Computed values

Q: What does r2SCAN meta-GGA give for the (100) surface plane of ordered Mg$_2$In$_{2.5}$Ga$_{0.5}$ (P$\bar{1}$) (10.2 Å film)?
A: The near-Fermi-level density of states (DOS, window half-width ≈ 0.2 eV) is 0.426 states/eV per atom.